DFT results

compound, symmetry, theory, result
K2Fe(SO4)2·2H2O, P-1, r2SCAN+U, Pugh's ratio B/G 2.23; longitudinal wave velocity 4.80 km/s; shear-wave speed c_s 2.54 km/s; average acoustic velocity 2.84 km/s; T_D 373 K; minimum lattice thermal conductivity κ_min 1.1 W/(m·K)
RbBr·H2O, "Pmma, No. 51", r2SCAN+rVV10, m_e* along c 0.44 m_e; effective mass of electrons along the crystallographic a axis 0.45 m_e; conduction-band effective mass along b 0.47 m_e
RbCo2CrCl8, "R-3, No. 148", r2SCAN+U+rVV10, mean Co spin magnetic moment including the spin polarization it induces 3 μ_B; mean Cr spin magnetic moment including the spin polarization it induces 3 μ_B
CaNi2AsP, "I4mm, No. 107", r2SCAN, ε_2 at 0.5 eV excluding the intraband (Drude) term 43; ε_2 at 0.75 eV excluding the intraband (Drude) term 27; ε_2 at 1 eV excluding the intraband (Drude) term 15; ε_2 at 1.25 eV excluding the intraband (Drude) term 14; ε_2 at 1.5 eV excluding the intraband (Drude) term 19; ε_2 at 2 eV excluding the intraband (Drude) term 11